Calculated properties

Cu3Ni in C2/m, monoclinic by DFT-LDA → DOS near EF (about ±0.4 eV) 0.579 states/eV per atom, maximum local spin moment 0.000 Bohr magnetons
Y2Co2SiGe in Imma by HSE12s → DOS near EF (about ±0.4 eV) 0.308 states/eV per atom, Voigt–Reuss–Hill shear modulus 70.42 GPa, Hill Young's modulus EH 170.1 GPa, ω_max(Γ) of the simulation cell 361.9 cm-1, VRH Poisson's ratio 0.208, isotropic aggregate VP 5.557 km/s
Mg2IrCu3 in R-3m by DFT (PBEsol) → DOS near EF (about ±0.4 eV) 0.443 states/eV per atom
PtPd3Mn4 in I4/mmm, -3.6% uniaxial strain along [100], other dimensions held by DFT (PBEsol) → DOS near EF (about ±0.4 eV) 0.606 states/eV per atom, ω_max(Γ) of the simulation cell 265.9 cm-1, maximum local spin moment 3.536 Bohr magnetons, ΔE vs. the undeformed cell 14.13 meV/atom, tension-positive uniaxial stress -9.314 GPa
Sn2Ta2S7Se in P3m1, trigonal, +1.5% uniaxial strain along [11-20] by MVS → DOS near EF (about ±0.4 eV) 0.293 states/eV per atom
Bi6In3CaSr2 in C2/m, monoclinic, +4.5% shear strain between [001] and [010] by DFT (PBEsol) → DOS near EF (about ±0.4 eV) 0.462 states/eV per atom, ΔE vs. the undeformed cell 3.029 meV/atom, stress in shear 0.666 GPa
strontium mononitride (SrN) in C2/m, monoclinic by AM05 → DOS near EF (about ±0.4 eV) 0.469 states/eV per atom
MoNb3W4 in Cm, monoclinic by r2SCAN meta-GGA → DOS near EF (about ±0.4 eV) 0.524 states/eV per atom, ω_max(Γ) of the simulation cell 280.9 cm-1, excess enthalpy over a mechanical mixture of P21/m WMo and P21/m WNb -32.80 meV/atom